GeCl3CH3 + Al(CH3)3 → GeCl2(CH3)2 + Al(CH3)2Cl (gas-phase ligand exchange) by ωB97X-D3(BJ) -> Ge–Cl interatomic distance for the bond that reacts in the first reactant 2.13 angstrom, Mayer bond order of the first reactant's reacting germanium–chlorine bond 1.07, Hirshfeld charge q_Ge in reactant 1 0.43 e, length of the reacting Al–C bond in the second reactant 1.96 angstrom, Mayer's bond order for the reacting aluminum-carbon bond in the second-listed reactant 1.05, net atomic charge of Al in the second reactant from Hirshfeld analysis 0.59 e